DFT results

Formula, Space group, Functional, Result, measured
TaIrO4, "Pmn2_1, No. 31", DFT (PBEsol), ρ 10.81 g/cm3; mean nearest-neighbour (NN) spacing 1.966 angstrom; a-axis lattice constant 3.093 angstrom; length of lattice vector b 9.292 angstrom; lattice parameter c 4.671 angstrom; mean distance between the iridium site and the 6 closest atoms 2.006 angstrom, -
PbSi5Ge6, "Pmm2, No. 25", DFT (PBEsol), ρ 4.801 g/cm3; mean nearest-neighbour (NN) spacing 2.418 angstrom; a-axis lattice constant 3.984 angstrom; length of lattice vector b 12.02 angstrom; lattice parameter c 5.661 angstrom; mean distance between the lead site and the 4 closest atoms 2.655 angstrom, -
Mg6S3Te2Se, "P31m, No. 157", DFT (PBE), ρ 2.937 g/cm3; mean nearest-neighbour (NN) spacing 2.537 angstrom; a-axis lattice constant 7.386 angstrom; lattice parameter c 6.896 angstrom; mean distance between the magnesium site and the 4 closest atoms 2.610 angstrom, -
VZrTi2N4, "C2/m, No. 12", r2SCAN meta-GGA, "ρ 6.014 g/cm3; mean nearest-neighbour (NN) spacing 2.088 angstrom; a-axis lattice constant 10.14 angstrom; length of lattice vector b 3.075 angstrom; lattice parameter c 5.288 angstrom; ∠(a, c) of the conventional cell 99.96 deg", -
SnO2, "Pna2_1, No. 33", DFT (PBE), ρ 3.914 g/cm3; mean nearest-neighbour (NN) spacing 1.967 angstrom; mean distance between the tin site and the 4 closest atoms 1.973 angstrom, "SnO2 (cassiterite, P42/mnm): density 6.8 g/cm³ (natural mineral, specific gravity)"
TiTa, "I4_1/amd, No. 141", DFT (PBEsol), ρ 11.15 g/cm3; mean nearest-neighbour (NN) spacing 2.808 angstrom; a-axis lattice constant 6.481 angstrom; lattice parameter c 6.492 angstrom; mean distance between the tantalum site and the 8 closest atoms 2.808 angstrom, -
AuLiTe4, "P2/c, No. 13", DFT (PBEsol), "ρ 7.213 g/cm3; mean nearest-neighbour (NN) spacing 2.698 angstrom; a-axis lattice constant 8.903 angstrom; length of lattice vector b 4.381 angstrom; lattice parameter c 10.01 angstrom; ∠(a, c) of the conventional cell 122.6 deg", -
rutile-type WO2, -, DFT (PBEsol), ρ 10.87 g/cm3; mean nearest-neighbour (NN) spacing 1.967 angstrom; a-axis lattice constant 4.965 angstrom; lattice parameter c 2.674 angstrom; mean distance between the tungsten site and the 6 closest atoms 2.017 angstrom, "WO2 (δ, P21/c): density 10.82 g/cm³ (theoretical (X-ray) density)"